| Crystal | Functional | Remark | Reaction energy (each species adsorbed separately) [eV] |
|---|---|---|---|
| B-B bond scission in adsorbed B2 to give 2 B* on Ru(0001) | RPBE//rev-vdW-DF2 | not checked against measurements | 0.15 |
| surface reaction CCC_ads → C2_ads + C_ads over Mo(321) | r2SCAN+rVV10//rev-vdW-DF2 | not checked against measurements | -0.53 |